r2SCAN+rVV10 run on Sc-doped polar orthorhombic ZrO2 (Pca2₁) with Sc on 6.25% of cation sites and charge-compensating vacancies on 1.56% of O sites, (111) film at +3% biaxial strain, one quasi-random Zr30Sc2O63 cell, lowest unconstrained path found for polarization reversal in 32 formula units (remark: not checked against measurements; the polar phase is strongly distorted; its saddle is one of uniform reversal) finished: polarisation switching barrier = 12.2 meV per formula unit
r²SCAN run on wurtzite GaN with Sc on 16.7% of the cation sites, (0001) film at 0% biaxial strain, one quasi-random Ga40Sc8N48 cell, uniform polarization reversal through the layered hexagonal structure (remark: not checked against measurements) finished: polarisation switching barrier = 445.9 meV per formula unit, energy of the switched state relative to the initial state, with the dopant sites unchanged = 0.3 meV per formula unit
HSE06 on r2SCAN+rVV10 geometries run on polar orthorhombic (Pca21) HfO2, (101) film at +2% biaxial strain, uniform polarization reversal with the polar and spacer layers swapping roles (remark: not checked against measurements; may be too low, as this method's own top may lie elsewhere; another path to the same state is lower) finished: polarisation switching barrier = 40.0 meV per formula unit
r²SCAN run on wurtzite Al0.67Sc0.33N containing 16.7 at.% boron relative to total cations, (0001) film at -3% biaxial strain, one quasi-random Al24Sc16B8N48 cell, uniform polarization reversal through the layered hexagonal structure (remark: not checked against measurements) finished: polarisation switching barrier = 290.9 meV per formula unit, energy of the switched state relative to the initial state, with the dopant sites unchanged = 15.3 meV per formula unit
r2SCAN+rVV10 run on polar orthorhombic (Pca21) HfO2 with La on 6.25% of the cation sites and Mo on 3.12% of the cation sites, stress-free, one quasi-random Hf29La2MoO64 cell, uniform polarization reversal through the tetragonal structure (remark: not checked against measurements) finished: polarisation switching barrier = 49.7 meV per formula unit, energy of the switched state relative to the initial state, with the dopant sites unchanged = -11.8 meV per formula unit, half the switched polarization along c = 51.5 μC/cm2
LDA run on Gd–Sc co-doped polar o-phase ZrO2 (Pca2_1) with Gd on 6.25% and Sc on 6.25% of cation sites, compensated by vacancies on 3.12% of O sites, stress-free, one quasi-random Zr28Gd2Sc2O62 cell, lowest unconstrained path found for polarization reversal in 32 formula units (remark: not checked against measurements; a more distorted form of the stress-free polar phase is lower) finished: polarisation switching barrier = 16.4 meV per formula unit
HSE06 on r2SCAN+rVV10 geometries run on polar orthorhombic (Pca21) ZrO2 with Gd on 6.25% of the cation sites and compensating vacancies on 1.56% of the O sites, (001) film at -3% biaxial strain, one quasi-random Zr30Gd2O63 cell, uniform polarization reversal with oxygen crossing the cation planes, through Pbcm (remark: not checked against measurements) finished: polarisation switching barrier = 136.3 meV per formula unit
r2SCAN+rVV10 run on wurtzite Al0.75Sc0.25N containing 8.33 at.% lanthanum relative to total cations, stress-free, one quasi-random Al32Sc12La4N48 cell, uniform polarization reversal through the layered hexagonal structure (remark: not checked against measurements) finished: polarisation switching barrier = 182.1 meV per formula unit, energy of the switched state relative to the initial state, with the dopant sites unchanged = 23.3 meV per formula unit, half the switched polarization along c = 110.8 μC/cm2
LDA run on polar orthorhombic (Pca21) HfO2 with In on 6.25% of the cation sites and Ta on 6.25% of the cation sites, stress-free, one quasi-random Hf28In2Ta2O64 cell, uniform polarization reversal with the polar and spacer layers swapping roles (remark: not checked against measurements) finished: polarisation switching barrier = 116.7 meV per formula unit, energy of the switched state relative to the initial state, with the dopant sites unchanged = 1.0 meV per formula unit, half the switched polarization along c = 56.7 μC/cm2
r²SCAN run on Al–Sc co-doped polar o-phase Hf0.5Zr0.5O2 (Pca2_1) with Al on 6.25% and Sc on 6.25% of cation sites, compensated by vacancies on 3.12% of O sites, stress-free, one quasi-random Hf14Zr14Al2Sc2O62 cell, uniform polarization reversal with oxygen crossing the cation planes, through Pbcm (remark: not checked against measurements; a more distorted form of the stress-free polar phase is lower) finished: polarisation switching barrier = 145.4 meV per formula unit, energy of the switched state relative to the initial state, with the dopant sites unchanged = 14.0 meV per formula unit, half the switched polarization along c = 75.3 μC/cm2
r2SCAN+rVV10 run on Hf0.5Zr0.5O2 doped with 12.5% Mo (cation-site basis) in the polar orthorhombic Pca2_1 phase, with 6.25% cation vacancies (cation-site basis) as charge compensation, stress-free, one quasi-random Zr14Hf12Mo4O64 cell, uniform polarization reversal with oxygen crossing the cation planes, through Pbcm (remark: not checked against measurements) finished: polarisation switching barrier = 166.6 meV per formula unit, energy of the switched state relative to the initial state, with the dopant sites unchanged = -5.3 meV per formula unit, half the switched polarization along c = 83.4 μC/cm2
HSE06 on r2SCAN+rVV10 geometries run on ZrO2 (Pca2₁) doped with Ge at 6.25% of the cation sublattice, (111) film at 0% biaxial strain, one quasi-random Zr30Ge2O64 cell, uniform polarization reversal with oxygen crossing the cation planes, through Pbcm (remark: not checked against measurements) finished: polarisation switching barrier = 190.6 meV per formula unit
HSE06 on r2SCAN+rVV10 geometries run on polar orthorhombic (Pca21) Hf0.5Zr0.5O2 with Ti on 25% of the cation sites, stress-free, one quasi-random Hf12Zr12Ti8O64 cell, uniform polarization reversal through the tetragonal structure (remark: not checked against measurements; the tetragonal structure is no minimum here, so the path may pass by others) finished: polarisation switching barrier = 26.3 meV per formula unit
HSE06 on r2SCAN+rVV10 geometries run on Sr-doped polar orthorhombic ZrO2 (Pca2₁) with Sr on 6.25% of cation sites and charge-compensating vacancies on 3.12% of O sites, stress-free, one quasi-random Zr30Sr2O62 cell, uniform polarization reversal with oxygen crossing the cation planes, through Pbcm (remark: not checked against measurements) finished: polarisation switching barrier = 142.9 meV per formula unit
LDA run on Ca-doped polar orthorhombic ZrO2 (Pca2₁) with Ca on 3.12% of cation sites and charge-compensating vacancies on 1.56% of O sites, (111) film at -2% biaxial strain, one quasi-random Zr31CaO63 cell, uniform polarization reversal with the polar and spacer layers swapping roles (remark: not checked against measurements) finished: polarisation switching barrier = 40.1 meV per formula unit, energy of the switched state relative to the initial state, with the dopant sites unchanged = 30.7 meV per formula unit, half the switched polarization along c = 54.1 μC/cm2
HSE06 on r2SCAN+rVV10 geometries run on Hf0.5Zr0.5O2 (Pca2₁) doped with Sn at 12.5% of the cation sublattice, stress-free, one quasi-random Hf14Zr14Sn4O64 cell, uniform polarization reversal with oxygen crossing the cation planes, through Pbcm (remark: not checked against measurements) finished: polarisation switching barrier = 179.8 meV per formula unit
HSE06 on r2SCAN+rVV10 geometries run on Al–Ga co-doped polar o-phase Hf0.5Zr0.5O2 (Pca2_1) with Al on 3.12% and Ga on 3.12% of cation sites, compensated by vacancies on 1.56% of O sites, stress-free, one quasi-random Hf15Zr15AlGaO63 cell, uniform polarization reversal with oxygen crossing the cation planes, through Pbcm (remark: not checked against measurements) finished: polarisation switching barrier = 167.0 meV per formula unit
r²SCAN run on polar orthorhombic (Pca21) Hf0.5Zr0.5O2 with uncompensated vacancies on 1.56% of the O sites, (001) film at -2% biaxial strain, one quasi-random Hf16Zr16O63 cell, uniform polarization reversal through the tetragonal structure (remark: not checked against measurements) finished: polarisation switching barrier = 61.9 meV per formula unit, energy of the switched state relative to the initial state, with the dopant sites unchanged = -0.1 meV per formula unit, half the switched polarization along c = 59.3 μC/cm2
HSE06 on r2SCAN+rVV10 geometries run on polar orthorhombic (Pca21) ZrO2, (111) film at -3% biaxial strain, uniform polarization reversal with oxygen crossing the cation planes, through Pbcm (remark: not checked against measurements) finished: polarisation switching barrier = 133.9 meV per formula unit
HSE06 on r2SCAN+rVV10 geometries run on Sr-doped polar orthorhombic ZrO2 (Pca2₁) with Sr on 3.12% of cation sites and charge-compensating vacancies on 1.56% of O sites, (001) film at -1% biaxial strain, one quasi-random Zr31SrO63 cell, lowest unconstrained path found for polarization reversal in 32 formula units (remark: not checked against measurements) finished: polarisation switching barrier = 31.0 meV per formula unit
GGA-PBEsol run on wurtzite GaN co-doped with Zn (12.5% of cation sites) and Ti (12.5% of cation sites), stress-free, one quasi-random Ga36Zn6Ti6N48 cell, uniform polarization reversal through the layered hexagonal structure (remark: not checked against measurements) finished: polarisation switching barrier = 311.5 meV per formula unit, energy of the switched state relative to the initial state, with the dopant sites unchanged = -1.3 meV per formula unit, half the switched polarization along c = 130.7 μC/cm2
r2SCAN+rVV10 run on wurtzite ZnO with Mg on 33.3% of the cation sites, (0001) film at +3% biaxial strain, one quasi-random Zn32Mg16O48 cell, uniform polarization reversal through the layered hexagonal structure (remark: not checked against measurements) finished: polarisation switching barrier = 54.7 meV per formula unit, energy of the switched state relative to the initial state, with the dopant sites unchanged = -0.1 meV per formula unit
GGA-PBEsol run on polar o-phase (Pca21) HfO2 containing uncompensated O vacancies at a site concentration of 1.56%, (111) film at 0% biaxial strain, Hf32O63 cell, uniform polarization reversal with oxygen crossing the cation planes, through Pbcm (remark: not checked against measurements) finished: polarisation switching barrier = 163.7 meV per formula unit, energy of the switched state relative to the initial state, with the dopant sites unchanged = 0.0 meV per formula unit, half the switched polarization along c = 67.1 μC/cm2
GGA-PBEsol run on polar orthorhombic (Pca21) HfO2 with Lu on 12.5% of the cation sites and Nb on 12.5% of the cation sites, stress-free, one quasi-random Hf24Lu4Nb4O64 cell, uniform polarization reversal through the tetragonal structure (remark: not checked against measurements) finished: polarisation switching barrier = 58.6 meV per formula unit, energy of the switched state relative to the initial state, with the dopant sites unchanged = -1.7 meV per formula unit, half the switched polarization along c = 54.9 μC/cm2